hybrid DFT (HSE06) gives NiLaGe in #194 an electronic DOS in a window of about ±0.2 eV centered on the Fermi energy of 0.607 states/eV per atom.

DFT (PBEsol) predicts that Sn4CuAg4Au in #6 (under biaxial strain of +2% in the (001) plane) (remark: doubtful) has an electronic DOS in a window of about ±0.2 eV centered on the Fermi energy of 0.321 states/eV per atom.

rSCAN gives OsBa2P2 in #139 (remark: doubtful: differences from other cells or methods may come from unequal k-meshes, smearings or other settings) an electronic DOS in a window of about ±0.2 eV centered on the Fermi energy of 0.512 states/eV per atom.

MGGAC gives CCrMo in P3m1 an electronic DOS in a window of about ±0.2 eV centered on the Fermi energy of 0.676 states/eV per atom.

DFT (LDA) gives Mn3CoAl4 in P4/mmm an electronic DOS in a window of about ±0.2 eV centered on the Fermi energy of 0.503 states/eV per atom, a near-EF spin polarization of -29.66 % and a largest atomic spin magnetic moment of 2.305 μ_B.

DFT (LDA) predicts that Co2Ti3ZrGe2 in #6 has an electronic DOS in a window of about ±0.2 eV centered on the Fermi energy of 0.893 states/eV per atom.

SCAN gives VNbBr6 in #225 (external pressure of 3 GPa) an electronic DOS in a window of about ±0.2 eV centered on the Fermi energy of 0.479 states/eV per atom, a near-EF spin polarization of -97.85 % and a largest atomic spin magnetic moment of 2.523 μ_B.

BEEF-vdW gives Co4TiZrSc2 in #123 (under biaxial strain of +2.4% in the (100) plane) an electronic DOS in a window of about ±0.2 eV centered on the Fermi energy of 0.498 states/eV per atom, a near-EF spin polarization of 54.33 % and a largest atomic spin magnetic moment of 0.940 μ_B.

hybrid DFT (HSE06) gives WOCl2 in #12 (external pressure of 3 GPa) an electronic DOS in a window of about ±0.2 eV centered on the Fermi energy of 0.176 states/eV per atom.

HSE12s gives In4Ir2Mn in #166 (remark: not the ground state) an electronic DOS in a window of about ±0.2 eV centered on the Fermi energy of 0.350 states/eV per atom, a near-EF spin polarization of -8.31 % and a largest atomic spin magnetic moment of 4.519 μ_B.

DFT (PBEsol) gives GaCo6MgC2 in #225 (spin-restricted) an electronic DOS in a window of about ±0.2 eV centered on the Fermi energy of 0.831 states/eV per atom and a ΔE vs. the FM-initialized calculation of 1.55 meV per Co atom.

DFT (r2SCAN) predicts that SnPt6Co in #123 has an electronic DOS in a window of about ±0.2 eV centered on the Fermi energy of 0.694 states/eV per atom, a near-EF spin polarization of -8.91 % and a largest atomic spin magnetic moment of 2.440 μ_B.

rSCAN predicts that ZnCoRhTa in #119 has an electronic DOS in a window of about ±0.2 eV centered on the Fermi energy of 0.343 states/eV per atom and a Fermi-surface average of vF of 5.448 10⁵ m/s.

DFT (r2SCAN) predicts that Ni2Pt2Pd3Fe3 in #6 (shear strain of +5.4% between the [100] and [010] directions) has an electronic DOS in a window of about ±0.2 eV centered on the Fermi energy of 0.744 states/eV per atom, a near-EF spin polarization of -58.72 % and a largest atomic spin magnetic moment of 3.242 μ_B.

TPSS gives Ni2Ge in #189 (under biaxial strain of +2% in the (0001) plane) an electronic DOS in a window of about ±0.2 eV centered on the Fermi energy of 0.440 states/eV per atom.

DFT (r2SCAN) predicts that Zn4NiPtScLa in #38 has an electronic DOS in a window of about ±0.2 eV centered on the Fermi energy of 0.457 states/eV per atom.

DFT (r2SCAN) predicts that rock-salt TiC (-1% uniaxial deformation along [110]) has an electronic DOS in a window of about ±0.2 eV centered on the Fermi energy of 0.127 states/eV per atom, an elastic strain energy of 1.437 meV atom⁻¹ and an applied uniaxial stress (σ > 0 for tension) of -4.536 GPa.

HSEsol gives TaTiSTe3 in #156 (at the lattice parameters of ZrTaSTe3) an electronic DOS in a window of about ±0.2 eV centered on the Fermi energy of 0.522 states/eV per atom.

BEEF-vdW predicts that α-AuTi has an electronic DOS in a window of about ±0.2 eV centered on the Fermi energy of 0.535 states/eV per atom and a Fermi-surface average of vF of 3.921 10⁵ m/s.

DFT (LDA) predicts that PbMgBa6O2 in #225 (under biaxial strain of -1% in the (001) plane) has an electronic DOS in a window of about ±0.2 eV centered on the Fermi energy of 0.950 states/eV per atom, an elastic strain energy of 1.276 meV atom⁻¹ and a ⟨σ∥⟩ (tension positive) of -0.705 GPa.

DFT (r2SCAN) gives NiCoTi2Si2 in #160 (under biaxial strain of +1% in the (0001) plane) (remark: doubtful: the average over energy may be far from the value at the Fermi level itself, and can even change the other way) an electronic DOS in a window of about ±0.2 eV centered on the Fermi energy of 0.624 states/eV per atom.

HSE03 predicts that Ni5Co in #123 has an electronic DOS in a window of about ±0.2 eV centered on the Fermi energy of 0.513 states/eV per atom, a near-EF spin polarization of -59.41 % and a largest atomic spin magnetic moment of 2.138 μ_B.

DFT (PBEsol) predicts that CuCe2O4 in #139 has an electronic DOS in a window of about ±0.2 eV centered on the Fermi energy of 1.340 states/eV per atom, a near-EF spin polarization of 80.89 %, an isotropic shear modulus μ (Hill approximation) of 66.21 GPa, a VRH-averaged elastic modulus E of 174.4 GPa, an elastic tensor component C11 of 281.1 GPa and an elastic tensor component C12 of 153.9 GPa.

hybrid DFT (HSE06) gives Zn2Cu2SSe3 in #65 an electronic DOS in a window of about ±0.2 eV centered on the Fermi energy of 0.231 states/eV per atom.